Calculated properties

We ran PBE0-D3(BJ)/SMD//B3LYP-D4 on the wet-etch step in which aqueous NH₂O⁻ breaks the Si-Ge bond of the SiGe cluster model SiH₂(OH)-GeH₃ (3 further explicit waters, etchant at 1 mol/L, associative path) (remark: this method missed its lab check; the change with temperature is unreliable; ωB97M-V's barriers for Ge and SiGe are far above those from measured etch rates) and found that its log10 of the Eyring rate per bond in s⁻¹ (80 °C, 1 mol/L of etchant) is 7.7.

When gaseous Cu(nacnac)(C2H4) (name: (N,N'-dimethyl-2,4-pentanediiminato)(ethylene)copper) is calculated with binary-encounter-Bethe (BEB) theory on G0W0 levels//ωB97X-D3(BJ) (remark: not checked against measurements), the total electron-impact ionization cross section at 8 eV is 0.354 Å², the total electron-impact ionization cross section at 10 eV is 1.24 Å², the total electron-impact ionization cross section at 12 eV is 2.48 Å², the total electron-impact ionization cross section at 15 eV is 5.37 Å², the total electron-impact ionization cross section at 20 eV is 12.0 Å² and the total electron-impact ionization cross section at 30 eV is 22.0 Å².

We ran DFT-r2SCAN on an unsupported (111) film with a thickness of 3.08 nm, made of Rh (#225) (14 atomic layers, with 8 O atoms/nm² adsorbed in an ordered layer on the top face, 300 K, current along [10-1], by projection on atomic spheres) and found that its share of the ballistic conductance (layer 12 from the top) is 6.5 %, its share of the ballistic conductance (layer 13 from the top) is 7.8 % and its share of the ballistic conductance (layer 14 from the top) is 8.6 %.

When an O atom (bonded to 4 In; 3.93 Å from the defect) at an O vacancy (charge +2; the missing O was bonded to 3 In; nearest metals In at 1.9 Å, In at 2.2 Å, In at 2.5 Å, In at 3.0 Å and In at 3.2 Å) in amorphous ternary oxide containing indium and zinc in a mole ratio of 2 to 1 is calculated with DFT-r2SCAN (remark: not checked against measurements; a learned potential made the glass; without the cell's charged background, about 0.2 eV higher per unit of positive charge; with the core hole its sign may differ), the initial-state O 1s binding-energy shift (relative to its element's mean in the defect-free film) is 0.44 eV and the initial-state O 1s binding-energy shift (relative to the same atom without the defect) is -0.08 eV.

When silver diffusion by exchange with a vacancy in IrO₂ (#136) (on Ir's site, paired with a vacancy of Ir) is calculated with RPBE on r2SCAN geometries (remark: not checked against measurements; a structure wasn't relaxed in its final electronic state), the solute-vacancy binding energy (positive if they attract) is 0.08 eV.

When the aqueous cleavage of the Ge-Si bond of GeH2(SiH3)-SiH3 (a cluster model of SiGe) by water (6 further explicit waters, in pure water, direct path with no adduct) is calculated with r2SCAN-D4/SMD//B3LYP-D4 (remark: this method missed its lab check; the change with temperature is unreliable; rough, as its top isn't a saddle; ωB97M-V's barriers for Ge and SiGe are far above those from measured etch rates), the log10 of the Eyring rate per bond in s⁻¹ (80 °C, in pure water) is -16.1 and the log10 of the Eyring rate per bond in s⁻¹ (160 °C, in pure water) is -12.3.

When a substitutional bromine impurity at the oxygen site (Br_O) in beta-Ga₂O₃ (charge +2, spin 1/2, on the O site with 3 Ga at a mean 1.91 Å, about C1 symmetry, nucleus: Ga with 4 O at 1.80 to 1.93 Å, 1.93 Å from the atom with the most spin) is calculated with DFT-HSE06 (remark: this charge is never the stable one; the isotropic part lacks core polarization), the principal ⁶⁹Ga hyperfine value (smallest in size) is -48.2 MHz, the principal ⁶⁹Ga hyperfine value (middle in size) is -49.6 MHz and the principal ⁶⁹Ga hyperfine value (largest in size) is -53.6 MHz.

We ran r2SCAN+rVV10//rev-vdW-DF2 on the reaction N2H4* → 2 NH2* on Ru(0001) precovered with 1.3 cod per nm² (1.59 nm² cell, cod: 1,5-cyclooctadiene) (remark: not checked against measurements) and found that its reaction energy (each species adsorbed separately) is -1.91 eV.